{"formula": "AlB2-type HfB2", "sg": "P6/mmm", "case": "neutral Hf vacancy, 24-atom cell", "xc": "SCAN", "DOS near EF (about ±0.4 eV) [states/eV per atom]": 0.152}
{"formula": "Sn2GeSi5", "sg": "Cm", "case": "neutral Si vacancy (site 3 of 3), 32-atom cell, from the pure elements", "xc": "PBE", "defect formation energy [eV]": 1.77}
{"formula": "Zr3C2N", "sg": "P-31m", "xc": "vdW-DF-C09", "DOS near EF (about ±0.4 eV) [states/eV per atom]": 0.332}
{"formula": "ordered Mo0.5W0.5S2", "sg": "P-6m2", "case": "neutral W antisite on the Mo site, 24-atom cell, from the pure elements", "xc": "r²SCAN+rVV10", "remark": "doubtful: it includes the strain energy of another functional's geometry", "defect formation energy [eV]": 0.25}
{"formula": "CuBiOTe", "sg": "P4/nmm", "case": "P substitutional on Te, 1 in 8", "xc": "PBE+D3(BJ)", "DOS near EF (about ±0.4 eV) [states/eV per atom]": 0.185}
{"formula": "GeSi2", "sg": "Imm2", "case": "(100) facet, 7.8 Å film, hydrogen-capped", "xc": "PBE", "calculated electronic band gap [eV]": 1.28}
{"formula": "PtCuAl4", "sg": "I422", "case": "(100) facet, 9.2 Å film", "xc": "r²SCAN", "remark": "doubtful: it includes the strain energy of another functional's geometry", "surface energy σ [J/m2]": 1.37}
{"formula": "Ti3Sb", "sg": "Pm-3n", "case": "P substituting for Sb, 12.5% P", "xc": "PBE", "length of lattice vector a [Å]": 5.187, "average distance from the impurity site to the 12 nearest atoms [Å]": 2.750, "lattice volume change on a per-atom basis [%]": -1.935}
{"formula": "Ru2Al3", "case": "(001) film, about 7 Å thick, with Cu for the outermost Al", "xc": "PW91", "calculated electronic band gap [eV]": 0.00}
{"formula": "MoSSe", "sg": "P3m1", "case": "vanadium substitutional on Mo (site 3 of 4), 25% V", "xc": "vdW-DF-C09", "remark": "doubtful: the moment doesn't fit the electron count, so bands are partly filled on this k-mesh", "total spin magnetic moment of the cell [Bohr magnetons]": 0.789, "largest single-site spin moment (m_max) [Bohr magnetons]": 0.788}
{"formula": "PbTe", "case": "(001) surface slab, about 10 Å thick, with Cd for the outermost Pb", "xc": "PBEsol", "WF [eV]": 5.25}
{"formula": "ordered Si2.5Ge0.5C2", "sg": "I-4", "case": "neutral Ge antisite on the Si site (4-fold site), 40-atom cell", "xc": "PBE", "mean outward NN displacement Δr around the defect [Å]": 0.083, "maximum displacement of a host atom from its unrelaxed position [Å]": 0.083}